First-principles data

With ωB97M-V//ωB97X-D3(BJ), we obtain for gaseous BH2Et (name: ethylborane) a carbon 2p content of the orbital vacated by vertical electron removal of 48 %, a hydrogen 1s content of the orbital vacated by vertical electron removal of 29 %, a boron 2p content of the orbital vacated by vertical electron removal of 18 % and a hole-orbital RMS radius (vertical ionisation) of 1.7 Å.
With ωB97M-V//ωB97X-D3(BJ), we obtain for gaseous C2H6 (name: ethane) a carbon 2p content of the orbital vacated by vertical electron removal of 52 %, a hydrogen 1s content of the orbital vacated by vertical electron removal of 47 % and a hole-orbital RMS radius (vertical ionisation) of 1.5 Å.